First-principles data

[HSE] β-SiC, Ta_i, in the q = +3 charge state (remark: from a small supercell, whose images affect the defect strongly; rough, as a distortion around the defect is nearly unstable): on-site spring constant k_min of tantalum in the most compliant direction = 26.7 eV/Å², on-site force constant of Ta along the intermediate principal axis = 43.0 eV/Å², maximum principal value of the onsite force-constant tensor Φii of the tantalum atom = 54.0 eV/Å²
[detailed balance with unit sticking on optB88-vdW//rev-vdW-DF2] Ru(acac)2(CO)2 adsorbed on Ru/Si-terminated CsCl-type RuSi(110), acac: acetylacetonate (remark: the same calculation in rev-vdW-DF2 missed its lab check on binding energies): log10(kd/s⁻¹) for desorption at 200 °C = 9.8, log10(kd/s⁻¹) for desorption at 300 °C = 11.7, log10(kd/s⁻¹) for desorption at 400 °C = 13.0
[r²SCAN] a-InZnO (In:Zn = 1:1), In atom (bonded to 5 O; 3.71 Å from the defect) at an O vacancy holding one H (charge +1; as H on metal; the missing O was bonded to 4 In; nearest metals In at 2.1 Å, In at 2.1 Å, In at 2.4 Å, In at 2.5 Å and In at 3.6 Å) (remark: not checked against measurements; a learned potential made the glass; without the cell's charged background, about 0.2 eV higher per unit of positive charge; with the core hole its sign may differ): initial-state ΔBE(In 1s) vs. the In mean in the defect-free film = -0.12 eV, initial-state contribution to the In 1s binding energy shift, referenced to the same atom with no defect present = 0.03 eV
[r2SCAN on r2SCAN+rVV10 geometries] bare Cu(111) surface, surface Cu atom (bonded to 9 Cu, and to C of the adsorbate; 0.2 Å above the adsorbate-free surface's top heavy atom; one of 2 alike) beside intact adsorbed MgCp2, adsorbed at an areal density of 1.14/nm² (remark: partly dissociated, with a bond stretched by over 18%; at best metastable, as a reacted form is lower): ground-state QTAIM charge of Cu = 0.12 e, Bader atomic charge q(Cu) in the core-hole final state, hole charge counted = 0.62 e
[HSE06 + Boltzmann transport with a constant mean free path] MoYC2 in Pnma, after r2SCAN structural relaxation, unit cell with b < a < c (remark: the same calculation in r2SCAN missed its lab check; the mean Hall coefficient's sign depends on the scattering that is assumed): ordinary Hall effect (OHE) coefficient in a weak a-axis magnetic field at 295 K (negative for electrons) = 2.70 ×10⁻¹⁰ m³/C, ordinary Hall coefficient R0 at 295 K in a weak field parallel to b (negative for electron-like carriers) = -6.11 ×10⁻¹⁰ m³/C, low-field ordinary Hall coefficient RH at 295 K for B ∥ c = 4.79 ×10⁻¹⁰ m³/C, direction-averaged ordinary low-field Hall coefficient RH at 295 K (negative for electrons) = 0.461 ×10⁻¹⁰ m³/C
[r²SCAN] Al3Sc in Pm-3m, F trapped at a vacancy of Al, F next to 1 Al and 2 Sc: energy quantum of the softest of the three localised fluorine vibrations with the host held fixed = 25 meV, second-lowest of the three local vibrational mode energies of F (host atoms fixed) = 26 meV, energy of the highest of the three local vibrational modes of F in a frozen host lattice = 47 meV
[ωB97M-V//ωB97X-D3(BJ)] InH(NH2)⁺ + NH2 + 2e⁻ channel in electron ionization of gas-phase InH(NH2)2 (remark: not checked against measurements; a structure keeps a stray imaginary mode): minimum energy thermochemically required for the reaction at 0 K = 9.79 eV
[r²SCAN] Ir in Fm-3m, tensile loading in the [211] direction, uniaxial stress state: tensile Cauchy stress σ at a strain of 1% = 5.91 GPa, tensile Cauchy stress σ at a strain of 2.5% = 13.9 GPa, tensile Cauchy stress σ at a strain of 5% = 25.1 GPa